Simulation summary

Ru(C6H6)(chd) adsorbed on Ru(0001) precovered with 10.1 H per nm² (1.59 nm² cell, chd: 1,3-cyclohexadiene) was studied in rev-vdW-DF2 (remark: the search may have missed a lower arrangement of the layer), where its shortest bond from adsorbate C to surface Ru equals 2.31 Å, its longest Ru-C bond length within the adsorbate equals 2.29 Å and its longest C-C bond length within the adsorbate equals 1.54 Å.